formula; space group; system; method; remark; result
the reaction Al(C2H5)3Cl* + ZrCl3* → Al(C2H5)2Cl* + Zr(C2H5)Cl3* on Al-terminated D023-ZrAl3(110); -; -; r2SCAN+rVV10//rev-vdW-DF2; "the same calculation in rev-vdW-DF2 missed its lab check; the saddle is only one stage's, and another may be higher; DFT didn't follow the whole path"; energy barrier measured from the isolated adsorbed reactants 0.30 eV
Ru; P63/mmc; ordered alloy with P on 1 of 16 Ru sites, neutral Ru15P cell of symmetry Pm, in tension along [0001], other stresses relaxed; r2SCAN; "run without spin, though a magnetic state lies lower at the highest stress; the cell distorts with no load, and only one orientation of that was followed"; "separation of the neighboring ruthenium atoms pulled apart most under tensile loading to 0% strain 2.757 Å; separation of the neighboring ruthenium atoms pulled apart most under tensile loading to 1% strain 2.787 Å; separation of the neighboring ruthenium atoms pulled apart most under tensile loading to 2.5% strain 2.832 Å; separation of the neighboring ruthenium atoms pulled apart most under tensile loading to 5% strain 2.911 Å; separation of the neighboring ruthenium atoms pulled apart most under tensile loading to 7.5% strain 2.995 Å; separation of the neighboring ruthenium atoms pulled apart most under tensile loading to 8.8% strain 3.042 Å"
metal-insulator-metal stack (amorphous ZrO2, TiN(001) electrodes, O excess of 5.2 atoms/nm²); -; "added N atom (bonded to 1 Ti at 1.78 Å and 2 Zr at 2.09 to 2.15 Å; 2.0 Å into the amorphous ZrO2 from the electrode's outer plane) at N on O's site (2.0 Å into the amorphous ZrO2 from the electrode's outer plane) in a stack"; LAK ΔSCF on r2SCAN geometries; "atoms' shifts narrowly missed their lab check; one small model of the interface"; "N 1s CEBE (zero at EF, scale calibrated to one measured line) 395.27 eV; N 1s core-level shift relative to the mean binding energy inside the defect-free electrode -1.96 eV"
ScF3(100) at its sixfold site; -; reaction Sc(OCH3)3* → Sc vacancy + Sc(OCH3)3(g) at a top Sc atom (originally bonded to 6 F), 1.62 nm² cell; RPBE//r2SCAN+rVV10; "not checked against measurements; includes a rearrangement of the surface; the vacancy's form may be peculiar to r2SCAN+rVV10"; energy cost of releasing the etch product from the surface into the gas phase 3.61 eV
SiO2 film on the GaN(1-100) substrate; -; "N atom (bonded to 1 Si at 1.78 Å and 3 Ga at 1.88 to 1.96 Å; 1.9 Å from the defect's centre; 0.9 Å into the GaN from the interface) at a Ga dangling bond (backed by three N) (charge +1; 1.0 Å into the GaN from the interface) in a stack"; PBEsol ΔSCF on HSE06 geometries; "atoms' shifts narrowly missed their lab check; one small model of the interface"; "ΔBE(N 1s) vs. the interior average of defect-free GaN 0.98 eV; N 1s core-level shift in the initial-state approximation, relative to the average for atoms inside the GaN in the absence of the defect 0.62 eV; ΔEB(N 1s), final-state component, referred to the average line inside the GaN in the defect-free structure 0.36 eV"
bare (101) surface of anatase TiO2; -; "surface Ti atom (bonded to 5 O, and to O of the adsorbate; 0.6 Å below the adsorbate-free surface's top heavy atom) beside intact adsorbed AlMe2(OiPr), surface coverage 0.86 nm⁻²"; r2SCAN on r2SCAN+rVV10 geometries; -; ground-state q_Bader(Ti) 2.32 e
β-Ga2O3; -; Cl–Mg defect pair (Cl_O–Mg_Ga), charge +1, spin 1/2, on the O site with 3 Ga at a mean 1.91 Å and the Ga site with 6 O at a mean 2.00 Å, about C1 symmetry, nucleus: Mg with 5 O at 1.95 to 2.17 Å and 1 Cl at 2.40 Å, part of the defect, 2.17 Å from the atom with the most spin; HSE06; the isotropic part lacks core polarization; "A_iso(²⁵Mg) 1.81 MHz; b(²⁵Mg) = (A∥ − a)/2 -0.27 MHz"
diffusion of the pair of substitutional Ag and a vacancy on Si sites in bulk C11b WSi2; -; -; RPBE; not checked against measurements; energy barrier for migration 0.72 eV
pristine Cu(111); -; "O atom (bonded to C and P; one of 3 alike) of intact adsorbed PO(OMe)3, surface coverage 1.14 nm⁻²"; r2SCAN+rVV10; -; "O–C bond length 1.45 Å; O–P bond length 1.57 Å; perpendicular height above the outermost heavy atom of the adsorbate-free substrate 4.2 Å"
bimolecular gas-phase exchange RhF6 + BCl3 → RhClF5 + BCl2F; -; -; PBE0-D3(BJ)//ωB97X-D3(BJ); not checked against measurements; enthalpy change of the reaction at 298 K -94.9 kJ mol⁻¹
amorphous phase of SnO2; -; reaction Sn-O + H2O → Sn-OH + H-O of one molecule with one Sn-O bond, one site picked for a low-lying product, d(Sn–O) = 1.97 Å, ∠Sn–O–Sn = 142°, attacked Sn bound to 5 O, leaving O to 2 Sn; r2SCAN+rVV10; "this method missed its lab check on reaction energies; a learned potential made the glass; other bonds change too; the search is unsure in glasses with a metal; the attacked bond doesn't fully break"; E(product) − E(empty glass) − E(free molecule) -1.64 eV
bare Al(111); -; ordered monolayer of the sulfonic acid C12H26O3S (R-SO3H → RSO3* + ½ H2, R = dodecyl), 4.15 molecules per nm², 2 per cell; r2SCAN+rVV10 on rev-vdW-DF2 geometries; not checked against measurements; substrate work function before coating 4.15 eV